First-principles data

USbAs (space group P4/nmm) was studied in PBE with spin-orbit coupling, self-consistent, where its self-consistent PBE magnetocrystalline anisotropy constant K equals 25.87 MJ/m³ and its self-consistent PBE magnetocrystalline anisotropy energy per magnetic atom equals 11.864 meV.
LuCo2 (space group I41/amd) was studied in PBE with spin-orbit coupling, self-consistent, where its self-consistent PBE magnetocrystalline anisotropy constant K equals 0.69 MJ/m³ and its self-consistent PBE magnetocrystalline anisotropy energy per magnetic atom equals 0.095 meV.